Calculated properties

| Crystal | System | Theory | Result |
|---|---|---|---|
| substitutional Se on the Ge site at the GaAs/Ge(110) interface | 1.46 x 10^14 cm^-2 | HSE06 | energy relative to the main interface site (in place of Ge, in the interior of Ge) 0.43 eV; energy relative to the main interface site (in place of Ge, in the first atomic layer of Ge) 0.00 eV |
| V2H on 3C-SiC(110) | - | r2SCAN | interface energy 0.91 J/m² |
| Hg0.625Mg0.375Te/CdTe interface on a (001) CdTe substrate | - | HSE06 + spin-orbit coupling | electron barrier from the first layer into the second 0.398 eV; hole barrier from the first layer into the second 0.101 eV; calculated first layer's gap 0.767 eV; calculated second layer's gap 1.266 eV |
| Ag2O(110) (Pn-3m)/GaAs(110) (F-43m) | - | r2SCAN+rVV10 | work of separation 1.54 J/m²; shortest distance across 1.85 Å; interface dipole -0.50 eV |